Computed values

With r2SCAN meta-GGA, we obtain for hexagonal Y-Pt-Zn compound YPtZn (P-62m, no. 189) a shear modulus of 33.3 GPa, a Young's modulus of 90.9 GPa, a Poisson ratio of 0.36, a density of 9.92 g/cm³, a hydrostatic bulk modulus of 112 GPa and a universal anisotropy index of 0.13. Calculations on monoclinic niobium molybdenum selenide (Nb2MoSe6) (C2/m, no. 12) with r²SCAN+rVV10 yield a shear modulus of 22.9 GPa, a Young's modulus of 58.1 GPa, a Poisson ratio of 0.27, a density of 6.33 g/cm³, a hydrostatic bulk modulus of 36.5 GPa and a universal anisotropy index of 4.4.